Computed values

According to HSE06-D3(BJ)//r²SCAN+rVV10, Mo(C6H6)2 adsorbed on a full inhibitor layer of bis(dimethylamino)dimethylsilane (bound by SiMe2(NMe2)2 + H* → SiC4H12N* + C2H7N; 2.1 per nm²) on a-SiO2 (4.1 OH/nm²) (1.45 nm² cell) (remark: not checked against measurements; a structure isn't fully relaxed; one patch of a glass that a learned potential made; the slab has a lower form) has an E_ads of the molecule (negative = bound) of -0.79 eV.

At the r²SCAN+rVV10 level, aniline adsorbed on β-Si3N4(0001) with Si-H and NH surface densities of 6.0 and 6.0 nm⁻² (1.50 nm² cell) (remark: not checked against measurements) shows an E_ads of the molecule (negative = bound) of -0.63 eV.

According to HSE06-D3(BJ)//r²SCAN+rVV10, MoOCl4 adsorbed on a full inhibitor layer of bis(dimethylamino)dimethylsilane (bound by SiMe2(NMe2)2 + H* → SiC4H12N* + C2H7N; 1.8 per nm²), less one molecule per cell, on a-Al2O3 (7.2 OH/nm²) (1.11 nm² cell) (remark: not checked against measurements; one patch of a glass that a learned potential made; the slab has a lower form) has an E_ads of the molecule (negative = bound) of -1.31 eV.

At the rev-vdW-DF2//r²SCAN+rVV10 level, MoO2Br2 adsorbed on a full inhibitor layer of acetylacetone (enol) (bound by Hacac → C5H7O2* + ½ H2; 3.3 per nm²) on clean (110) facet of Mo (1.54 nm² cell) (remark: not checked against measurements; it binds more strongly between the inhibitors; the adsorbed precursor is ionized, so this holds only at about one per cell) shows an E_ads of the molecule (negative = bound) of -0.70 eV.

At the optB88-vdW//r²SCAN+rVV10 level, (ethylcyclopentadienyl)(pyrrolyl)ruthenium adsorbed on a full inhibitor layer of (dimethylamino)trimethylsilane (bound by SiMe3(NMe2) → SiC5H14N* + ½ H2; 1.9 per nm²), less one molecule per cell, on clean (0001) facet of Ru (1.57 nm² cell) (remark: not checked against measurements) shows an E_ads of the molecule (negative = bound) of -2.24 eV.

At the rev-vdW-DF2//r²SCAN+rVV10 level, MoCl5 adsorbed on a full inhibitor layer of aniline (bound by aniline + OH* → C6H6N* + H2O; 4.2 per nm²) on a-HfO2 (6.7 OH/nm²) (1.19 nm² cell) (remark: not checked against measurements; one patch of a glass that a learned potential made; the adsorbed precursor is ionized, so this holds only at about one per cell) shows an E_ads of the molecule (negative = bound) of -0.76 eV.

At the rev-vdW-DF2//r²SCAN+rVV10 level, tetraisopropoxohafnium adsorbed on a full inhibitor layer of (dimethylamino)trimethylsilane (bound by SiMe3(NMe2) → SiC5H14N* + ½ H2; 2.0 per nm²), less one molecule per cell, on bare W(110) (1.48 nm² cell) (remark: not checked against measurements) shows an E_ads of the molecule (negative = bound) of -1.06 eV.

At the optB88-vdW//r²SCAN+rVV10 level, MoCl5 adsorbed on a full inhibitor layer of 3-hexyne (bound by hexyne → C6H9* + ½ H2; 2.7 per nm²), less one molecule per cell, on clean (111) facet of Cu (1.48 nm² cell) (remark: not checked against measurements; the inhibitors move aside, over an unknown barrier) shows an E_ads of the molecule (negative = bound) of -2.74 eV.

At the optB88-vdW//r²SCAN+rVV10 level, SiH4 adsorbed on amorphous Si2N2O functionalized with NH2 at 1.7/nm², OH at 3.4/nm² and NH at 3.4/nm² (1.18 nm² cell) (remark: not checked against measurements; one patch of a glass that a learned potential made; the slab has a lower form) shows an E_ads of the molecule (negative = bound) of -0.35 eV.

According to r²SCAN+rVV10, MoCl5 adsorbed on a full inhibitor layer of acetylacetone (enol) (bound by Hacac → C5H7O2* + ½ H2; 2.4 per nm²), less one molecule per cell, on clean (111) facet of Pt (1.67 nm² cell) (remark: not checked against measurements) has an E_ads of the molecule (negative = bound) of -3.17 eV.

According to optB88-vdW//r²SCAN+rVV10, trimethylindium adsorbed on bare TiN(100) slab (1.16 nm² cell) (remark: not checked against measurements) has an E_ads of the molecule (negative = bound) of -1.27 eV.